HSE run on SnSiCS, sheet (remark: doubtful) finished: electron affinity = 3.30 eV
PBE+D3(BJ) run on In4AlGaSe3S3 [Cm], +1% equibiaxial strain in (001) finished: hole mass (harmonic mean over directions) = 0.385 m_e, energy relative to the unstrained cell = 0.963 meV/atom, mean in-plane stress, positive in tension = 0.651 GPa
PBE+D3(BJ) run on SnH4 [Pban] (remark: doubtful) finished: lattice constant a = 4.440 Å, lattice constant b = 8.199 Å, lattice constant c = 4.374 Å
GGA-PBEsol run on Zr4Al2CN [P-3m1], under uniaxial strain of -4.5% in the [11-20] direction finished: density of states within about 0.2 eV of the Fermi level = 0.374 states/eV per atom, energy relative to the unstrained cell = 26.69 meV/atom, uniaxial stress, positive in tension = -11.53 GPa